We ran r2SCAN+rVV10 with HSE06 band edges on the KBr(110)–Ag(001) interface and found that its n-type barrier height is 2.11 eV. Experimentally, Ag on KBr has a Schottky barrier for electrons of 4.3 eV (single crystal, internal photoemission threshold). When the Pm-3m BaNbO<sub>3</sub>(100)/I4/mcm CsN<sub>3</sub>(110) interface is calculated with r2SCAN+rVV10 with HSE06 band edges (remark: this method failed a lab check: a barrier's change between two metals on one substrate), the n-type barrier height is 0.87 eV and the p-type barrier height is 4.54 eV. When Pt3In on CdTe(001) is calculated with r2SCAN with HSE06 band edges (remark: this method failed its lab check), the n-type barrier height is 0.48 eV and the p-type barrier height is 0.76 eV. When Y3Si5 on GaN(0001) is calculated with r2SCAN with HSE06 band edges (remark: this method failed its lab check), the n-type barrier height is -0.02 eV and the p-type barrier height is 3.18 eV. We ran r2SCAN with hybrid band edges on a Si<sub>0.6</sub>Sc<sub>0.4</sub>O<sub>1.8</sub> gate dielectric on 4H-SiC (remark: a learned potential made the glass; this method failed a lab check: barrier for electrons) and found that its conduction band offset E<sub>c</sub>(Si<sub>0.6</sub>Sc<sub>0.4</sub>O<sub>1.8</sub>) − E<sub>c</sub>(4H-SiC) is 2.017 eV. When the Pm-3m ScPt(110)/Cmcm Ta<sub>3</sub>N<sub>5</sub>(001) interface is calculated with r2SCAN+rVV10 with HSE06 band edges (remark: this method failed a lab check: a barrier's change between two metals on one substrate), the n-type barrier height is 0.19 eV and the p-type barrier height is 2.05 eV. When the AlF<sub>3</sub>(10−10)–Ag(001) interface is calculated with r2SCAN+rVV10 with HSE06 band edges, the n-type barrier height is 2.03 eV. When a Be<sub>0.7</sub>Si<sub>0.3</sub>O<sub>1.3</sub> gate dielectric on 1L-WS<sub>2</sub> is calculated with r2SCAN with hybrid band edges (remark: a learned potential made the glass; this method failed its lab check), the conduction band offset E<sub>c</sub>(Be<sub>0.7</sub>Si<sub>0.3</sub>O<sub>1.3</sub>) − E<sub>c</sub>(WS<sub>2</sub>) is 2.734 eV and the valence band offset E<sub>v</sub>(WS<sub>2</sub>) − E<sub>v</sub>(Be<sub>0.7</sub>Si<sub>0.3</sub>O<sub>1.3</sub>) is 3.732 eV.